Calculations on magnesium bromide (MgBr$_2$) (#166) with r2SCAN+rVV10 yield a distance to the next valence band of 0.07 eV.

Calculations on Ta$_2$VTe$_6$ (tantalum vanadium telluride) (#12) with r2SCAN+rVV10 yield a quadrupole coupling size (V) of 3.12 MHz and a highest NQR line (V) of 0.617 MHz.

Calculations on Rb2SrInSb2 (Ibam) with r2SCAN+rVV10 yield a quadrupole coupling size (Sr) of 19.8 MHz, a highest NQR line (Sr) of 3.30 MHz, a field gradient Vzz (In) of -3.14 ×10²¹ V/m², a field gradient's asymmetry (In) of 0.02, a quadrupole coupling size (In) of 58.6 MHz and a highest NQR line (In) of 9.77 MHz.

With r2SCAN+U, we obtain for Co$_8$YCaBa$_2$O$_{14}$ (#1) an elastic constant (C24) of 0.1 GPa, an elastic constant (C25) of -0.2 GPa, an elastic constant (C26) of -0.9 GPa, an elastic constant (C34) of -1.3 GPa, an elastic constant (C35) of 0.6 GPa and an elastic constant (C36) of 1.2 GPa.